Simulation summary

PET-OMat-S (machine-learned potential) predicts that cobalt titanium telluride (CoTi2Te4) (C2/m) has a shear modulus (VRH average) of 35.61 GPa, a VRH Young's modulus of 87.50 GPa, a Poisson's ratio from the Hill-averaged bulk and shear moduli of 0.229, a longitudinal wave velocity of the polycrystalline aggregate of 3.828 km s⁻¹, a polycrystalline transverse sound velocity of 2.271 km s⁻¹ and a Debye temperature from elastic constants of 263.9 K.

GGA-PBEsol gives cesium copper fluoride (CsCuF6) (R-3) a shear modulus (VRH average) of 4.78 GPa, a VRH Young's modulus of 12.72 GPa, a C11 of 20.19 GPa, a C12 of 8.42 GPa, a C13 of 5.83 GPa and a C33 of 32.64 GPa.

MACE-MPA-0 (machine-learned potential) gives scandium rhodium zinc boride (Sc2Rh4Zn2B) (I4/mmm) a shear modulus (VRH average) of 32.60 GPa, a VRH Young's modulus of 91.23 GPa, a C11 of 268.0 GPa, a C12 of 70.14 GPa, a C13 of 121.0 GPa and a C33 of 199.9 GPa.

PET-OMat-S (machine-learned potential) gives BaAuZn2Ga (I4mm) a shear modulus (VRH average) of 13.93 GPa, a VRH Young's modulus of 38.09 GPa, a C11 of 76.79 GPa, a C12 of 23.23 GPa, a C13 of 43.21 GPa and a C33 of 56.92 GPa.

PET-OMat-S (machine-learned potential) gives CaTaNbCo3 (I4/mmm) a shear modulus (VRH average) of 44.76 GPa, a VRH Young's modulus of 118.6 GPa, a C11 of 206.4 GPa, a C12 of 70.39 GPa, a C13 of 72.59 GPa and a C33 of 174.2 GPa.

GGA-PBEsol gives Cu2CdSiSe2Te2 (Fmm2) a shear modulus (VRH average) of 23.43 GPa, a VRH Young's modulus of 62.35 GPa, a Poisson's ratio from the Hill-averaged bulk and shear moduli of 0.331, a longitudinal wave velocity of the polycrystalline aggregate of 4.017 km s⁻¹ and a polycrystalline transverse sound velocity of 2.021 km s⁻¹.

SevenNet-0 (machine-learned potential) gives the Pt-Fe-Pd compound Pt2Fe5Pd (Imm2) a shear modulus (VRH average) of 43.62 GPa, a VRH Young's modulus of 122.3 GPa, a Poisson's ratio from the Hill-averaged bulk and shear moduli of 0.402, a longitudinal wave velocity of the polycrystalline aggregate of 4.758 km s⁻¹, a polycrystalline transverse sound velocity of 1.925 km s⁻¹ and a Debye temperature from elastic constants of 271.4 K.

MACE-MPA-0 (machine-learned potential) predicts that the Ir-Ru compound IrRu7 (Fm-3m) has a shear modulus (VRH average) of 228.6 GPa, a VRH Young's modulus of 560.4 GPa, a C11 of 563.2 GPa, a C12 of 229.2 GPa, a C44 of 282.2 GPa and a Poisson's ratio from the Hill-averaged bulk and shear moduli of 0.226.